First-principles data

Formula; Space group; Case; Theory; Remark; Result
InSbS; C2/m; electrons; r2SCAN+SOC; -; "maximum PF/τ at room temperature with a Seebeck coefficient of at least 100 μV/K in magnitude 3.7 ×10¹⁰ W/(m K² s); maximum PF/τ at 600 K with a Seebeck coefficient of at least 100 μV/K in magnitude 14 ×10¹⁰ W/(m K² s)"
trigonal CaMg2Bi2; P-3m1; hole carriers; r2SCAN+SOC; The undoped crystal's own electrons and holes change the coefficient by 10 μV/K or more up to 10¹⁸ per cm³ at 600 K and up to 10¹⁹ at 900 K, and the second set's often at heavier doping and lower temperature too. Those values hang on the gap, and on giving electrons and holes the same relaxation time. r2SCAN usually makes a gap too narrow. HSE06 gives these bands a gap of 0.51 eV; maximum PF/τ at room temperature with a Seebeck coefficient of at least 100 μV/K in magnitude 3.2 ×10¹⁰ W/(m K² s)
CoAuS2; R-3m; holes; r2SCAN+SOC; The undoped crystal's own electrons and holes change the coefficient by 10 μV/K or more up to 10¹⁹ per cm³ at 600 K and up to 10²⁰ at 900 K, and the second set's often at heavier doping and lower temperature too. Those values, of which some even have their sign reversed, hang on the gap, and on giving electrons and holes the same relaxation time. r2SCAN usually makes a gap too narrow. HSE06 gives these bands a gap of 1.19 eV; "(PF/τ)_max (300 K) 7.2 ×10¹⁰ W/(m K² s); (PF/τ)_max (600 K) 23 ×10¹⁰ W/(m K² s); (PF/τ)_max (900 K) 42 ×10¹⁰ W/(m K² s)"
trigonal Sr2CaS3; P-3m1; hole carriers; HSE06+SOC; -; maximum PF/τ at room temperature with a Seebeck coefficient of at least 100 μV/K in magnitude 8.4 ×10¹⁰ W/(m K² s)